Within LAK on r2SCAN geometries, an In atom (bonded to 6 O at 2.12 to 2.19 Å) in amorphous In-Ga oxide (In:Ga = 3:1) (defect-free, quenched sample 8) (remark: such values missed their lab check, which had only other elements; a learned potential made the glass; the sign means little, as η is near 1) is found to have a quadrupole coupling C_Q of ¹¹⁵In of 83 MHz.
Within r2SCAN with semicore states, an In atom (bonded to 6 O at 2.11 to 2.28 Å) in amorphous 10:1:1 indium-gallium-zinc oxide (pristine structure from quench run 6) (remark: such values missed their lab check, which had only other elements; a learned potential made the glass) is found to have a quadrupole coupling C_Q of ¹¹⁵In of 182 MHz.